Simulation summary

Within DFT (r2SCAN), the Mg-Pd-In compound Mg2Pd2In [P4/mbm, tetragonal] is found to have a bulk modulus of 87 GPa.